Simulation summary

## monoclinic Pt3AlSi5 (C2/c)
r²SCAN results
Pt 5d orbital occupancy per atom: 8.9
platinum 5d band centre (filled states only, Fermi level at zero): -5.52 eV
Al 3p orbital occupancy per atom: 2.1
aluminum 3p band centre (filled states only, Fermi level at zero): -5.25 eV
Si 3p orbital occupancy per atom: 2.7
silicon 3p band centre (filled states only, Fermi level at zero): -4.89 eV

## orthorhombic LaRhCu (Imma)
r²SCAN results
Cu 3d orbital occupancy per atom: 9.7
copper 3d band centre (filled states only, Fermi level at zero): -3.09 eV

## rhombohedral CsCeS2 (R-3m)
r2SCAN+rVV10 results
Cs 5p orbital occupancy per atom: 6.0
Cs 5p-band center vs. VBM (occupied states): -9.64 eV
Ce 5d orbital occupancy per atom: 1.7
Ce 4f orbital occupancy per atom: 1.2
Ce 4f-band center vs. VBM (occupied states): -0.31 eV
S 3p orbital occupancy per atom: 4.9

## hexagonal YThAl6 (P-6m2)
r²SCAN results
Al 3p orbital occupancy per atom: 2.0
aluminum 3p band centre (filled states only, Fermi level at zero): -3.25 eV